{"formula": "TiRuIrAl", "sg": "P4mm", "case": "at 9 GPa", "xc": "DFT (LDA)", "average volume per atom [Å^3/atom]": 13.0}
{"formula": "RuMoWO₉", "sg": "P4mm", "case": "+2% biaxial strain in the (110) plane, other dimensions held", "xc": "DFT (PBEsol)", "strain energy per atom [meV per atom]": 13.93, "mean biaxial stress (tension positive) [GPa]": 7.874}